Computed values

| compound | symmetry | case | functional | result |
|---|---|---|---|---|
| MoWO6 | Pmn21, no. 31 | two-dimensional (2D) nanosheet, 2-layer stack | rev-vdW-DF2 | mean nearest-neighbour distance 1.787 Å; geometric thickness (center to center of the outermost atoms) 13.53 Å; average layer-to-layer distance 7.205 Å |
| (010)-oriented AlGaP2 surface | Pmc21, no. 26 | film thickness 20.0 Å | DFT-PBEsol | mean nearest-neighbour distance 2.341 Å; slab thickness d between the centres of the outermost atoms 18.21 Å; minimum nearest-neighbour distance 2.265 Å |
| GeSe2 | Pa-3 | (110) surface, 4.8 Å film | DFT-PBEsol | mean nearest-neighbour distance 2.407 Å; slab thickness d between the centres of the outermost atoms 4.125 Å; minimum nearest-neighbour distance 2.359 Å |
| YAlO3 (yttrium orthoaluminate) | R-3c, no. 167 | (11-20)-oriented surface, film thickness 10.5 Å | DFT-PBEsol | mean nearest-neighbour distance 1.933 Å; slab thickness d between the centres of the outermost atoms 9.773 Å; minimum nearest-neighbour distance 1.818 Å |
| YTaSi2 | Pmc21 | (010) surface, 5.3 Å film | DFT-PBEsol | mean nearest-neighbour distance 2.573 Å; slab thickness d between the centres of the outermost atoms 4.164 Å; minimum nearest-neighbour distance 2.420 Å |
| (010)-oriented FeCo surface | P21/m, no. 11 | film thickness 5.9 Å | DFT-PBEsol | mean nearest-neighbour distance 2.385 Å; slab thickness d between the centres of the outermost atoms 3.981 Å; minimum nearest-neighbour distance 2.363 Å |
| (010)-oriented NbTaSb2 surface | Imm2, no. 44 | film thickness 7.4 Å | DFT-PBEsol | mean nearest-neighbour distance 2.753 Å; slab thickness d between the centres of the outermost atoms 6.061 Å; minimum nearest-neighbour distance 2.626 Å |
| ZrNbN2 | P-6m2 | (11-20) surface, 7.7 Å film | DFT-PBE | mean nearest-neighbour distance 2.130 Å; slab thickness d between the centres of the outermost atoms 6.162 Å; minimum nearest-neighbour distance 2.022 Å |